DFT results

Within DFT (LDA), Lu2CuO4 (Cmce) (remark: doubtful: it includes the strain energy of another functional's geometry) is found to have an E_form of -2.81 eV per atom.
Within PET-OMat-S (machine-learned potential), CuLaPd₄ (Cmmm, No. 65) is found to have an E_form of -0.59 eV per atom.
Within DFT (LDA), lanthanum niobate (I4₁/a, No. 88) is found to have an E_form of -3.54 eV per atom.
Within DFT-HSE06, SnSi7C8 (R3m) (remark: doubtful: it includes the strain energy of another functional's geometry) is found to have an E_form of -0.09 eV per atom.
Within DFT (LDA), GaAl4BP6 (Cm) (remark: doubtful: it includes the strain energy of another functional's geometry) is found to have an E_form of -0.45 eV per atom.
BMgN₂Na (I4̄m2, No. 119) was studied in DFT-r2SCAN, where its E_form equals -0.82 eV per atom.
AuBa₃Ca (Pm3̄m, No. 221) was studied in DFT-PBEsol, where its E_form equals -0.25 eV per atom.
BaSb₂SnZn (Cmc2₁, No. 36) was studied in DFT-PBEsol, where its E_form equals -0.46 eV per atom.
Within DFT-HSE06, Hf₃N₄Zr (Cmmm, No. 65) is found to have an E_form of -1.79 eV per atom.
Cu₂MgPd₃ (P3̄m1, No. 164) was studied in r2SCAN+D3(BJ), where its E_form equals -0.19 eV per atom.
Ga₂NSc₆ (Fm3̄m, No. 225) was studied in DFT-PBEsol, where its E_form equals -0.83 eV per atom.
Within PET-OMAD-S (machine-learned potential), CaSi₂Zn (R3̄m, No. 166) is found to have an E_form of -0.16 eV per atom.
Within DFT-PBEsol, AgGa₂LiS₄ (I4̄2m, No. 121) is found to have an E_form of -0.77 eV per atom.
MgRh₄Sr (F4̄3m, No. 216) was studied in DFT-HSE06 (remark: doubtful: it includes the strain energy of another functional's geometry), where its E_form equals -0.26 eV per atom.
LiNi4Sb (F-43m) was studied in r2SCAN+rVV10, where its E_form equals -0.05 eV per atom.
Br₂CaCl₂CsRb (I4mm, No. 107) was studied in DFT-PBEsol, where its E_form equals -2.16 eV per atom.
Within DFT-PBEsol, As₂B₄InP₃ (I4̄m2, No. 119) is found to have an E_form of -0.15 eV per atom.
InAsO4 (I41/amd) was studied in r2SCAN+D4 (remark: doubtful: it includes the strain energy of another functional's geometry), where its E_form equals -1.61 eV per atom. In the lab, InAsO4 (phase not stated) shows a formation enthalpy of -233.8 kcal/mol (298 K).
Within DFT-r2SCAN, AsBiSr₂Zn (P2₁/m, No. 11) is found to have an E_form of -0.99 eV per atom.
Al₂As₃Ga₂Sb (C2, No. 5) was studied in DFT-PBEsol, where its E_form equals -0.29 eV per atom.
Within DFT-r2SCAN, CaO₆SnTe (P312, No. 149) is found to have an E_form of -1.95 eV per atom.
Ba₂InSi₃ (Cm, No. 8) was studied in DFT-HSE06, where its E_form equals -0.31 eV per atom.
Within DFT-r2SCAN, NbZn₃Zr₄ (P4/mmm, No. 123) is found to have an E_form of -0.22 eV per atom.
AlGaSSe₂TeZn (P1, No. 1) was studied in DFT-HSE06, where its E_form equals -0.81 eV per atom.